Compound  Symmetry  Case  Functional  Remark  Result
hexagonal Ag2Mg9Sr  No. 191  Cu_Ag, 1 of 12 replaced  DFT (PBEsol)  -  substitution energy E_sub 0.4 eV
C15 Co2La  No. 227  -  HSE06 hybrid DFT  -  formation energy 0.1 eV atom⁻¹
InGa2AlS6  C2/c  -  SCAN+rVV10  doubtful: it includes the strain energy of another functional's geometry  formation energy -0.9 eV atom⁻¹
Fr5Br2I3  C2/m  (110) surface, 20.3 Å film  HSE06 hybrid DFT  -  theoretical bandgap 4.2 eV
rhombohedral Ga2In5As2Sb5  No. 160  V_In^{×} (site 4 of 5), 42-atom host supercell, chemical potentials taken from the elemental phases  HSE06 hybrid DFT  doubtful: it includes the strain energy of another functional's geometry  defect formation energy 2.9 eV
RuAl2  Fddd  Sb substituting for Ru, 1 in 8  DFT-LDA  doubtful: it includes the strain energy of another functional's geometry  substitution energy E_sub 5.6 eV
PtCu2Al  C2/m  neutral Cu-on-Pt antisite, 36-atom cell, from the pure elements  r2SCAN+SOC  doubtful: it includes the strain energy of another functional's geometry  defect formation energy 1.1 eV
Ti3Ta3GeSi2  P-62m  -  PET-MAD-S 1.6 (machine-learned potential)  -  volume 16 Å³ per atom
W3ReSe8  Imm2  S substituting for Se (site 4 of 4), 1 in 16  optPBE-vdW  -  density of states within about 0.4 eV of the Fermi energy 0.189 states/eV per atom
orthorhombic Hg4MgSeTe4  No. 44  -  AM05  -  volume 34 Å³ per atom
monoclinic Y4GeBi2Te  No. 10  Bi_Ge^{×}, 32-atom host supercell, chemical potentials taken from the elemental phases  HSE06 hybrid DFT  doubtful: it includes the strain energy of another functional's geometry  defect formation energy -0.5 eV
tetragonal PtCaSiGe2  No. 107  Cd_Ca, 1 of 5 replaced  HISS  -  density of states within about 0.4 eV of the Fermi energy 0.239 states/eV per atom
trigonal K2FrH3  No. 164  (11-20) surface, 8.3 Å thin film  DFT (PBEsol)  -  γ_surf 0.2 J/m2
rhombohedral PZT 50/50  No. 160  Ga_Ti, 1 of 4 replaced  HSE06 hybrid DFT  doubtful: it includes the strain energy of another functional's geometry  substitution energy E_sub 6.6 eV
Sr2Pd4Ge3Si  P-4m2  -  optB88-vdW  -  density of states within about 0.4 eV of the Fermi energy 0.505 states/eV per atom
trigonal CuRh3Fe2  No. 164  (10-10) surface, 10.8 Å thin film  HSE06 hybrid DFT  -  theoretical bandgap 0.0 eV
monoclinic MoW3SSe7  No. 6  As_Se (site 6 of 7), 1 of 14 replaced  DFT-LDA  doubtful: it includes the strain energy of another functional's geometry  substitution energy E_sub 1.5 eV
monoclinic Si5CGe4  No. 8  (0 1 0) surface, 3.7 Å thin film  DFT (PBEsol)  -  CBM depth below vacuum 4.3 eV
orthorhombic barium sulfate  No. 62  (0 0 1) surface, 10.7 Å thin film  HSE06 hybrid DFT  -  IP 7.8 eV
CaSb7Te6  Cm  middle pair  HSE06 hybrid DFT  doubtful  theoretical electronic gap between occupied and empty levels 0.000 eV
trigonal Cu2CoLa6Ba3  No. 162  -  PBEsol+DMFT  -  largest screened d-shell local moment in the paramagnetic phase 0.056 μ_B; largest instantaneous d-shell magnetic moment 1.398 μ_B; quasiparticle mass renormalisation 1.009
chalcopyrite zinc germanium nitride  -  (1 1 0) surface, 8.0 Å thin film  SOGGA  doubtful: it includes the strain energy of another functional's geometry  γ_surf 1.9 J/m2
triclinic BaAs2Te2Se6  No. 2  -  DFT (PBEsol)  -  aggregate shear-wave velocity VS 1.263 km/s; θD from elastic constants 136.7 K
Ni2CuIn  I-4m2  neutral Ni vacancy (site 2 of 2), 32-atom cell  r2SCAN+rVV10  -  density of states within about 0.4 eV of the Fermi energy 0.678 states/eV per atom